Simulation summary

[r²SCAN] one oxygen atom introduced into the amorphous Mo₃₆Si₁₈N₄₆ structure, averaged over cells (remark: not checked against measurements; a most stable site has a host atom moved to another place, and a lower one may have been missed; a learned potential made the glass): zero-point correction to the solution energy at the most stable site (from triplet O2 gas) = 0.05 eV
[r²SCAN] one bromine atom introduced into the amorphous Ti₃₇Al₂₇C₃₆ structure, averaged over cells (remark: not checked against measurements; a most stable site has a host atom moved to another place, and a lower one may have been missed; a site's energy may be too low, if the glass itself settled; the glass itself settled at a site, which makes this unsure; a learned potential made the glass): zero-point energy correction to E_sol at the most stable site, Br₂(g) reference = 0.02 eV
[r²SCAN] one oxygen atom introduced into the amorphous Ni₆₀Nb₄₀ structure, averaged over cells (remark: not checked against measurements; a most stable site has a host atom moved to another place, and a lower one may have been missed; a learned potential made the glass): zero-point correction to the solution energy at the most stable site (from triplet O2 gas) = 0.02 eV
[r²SCAN] one helium atom introduced into the amorphous Ti₄₂Si₈N₅₀ structure, averaged over cells (remark: not checked against measurements; a cell of the glass isn't fully settled; a most stable site has a host atom moved to another place, and a lower one may have been missed; a learned potential made the glass): zero-point correction to the solution energy at the most stable site (from He gas) = 0.05 eV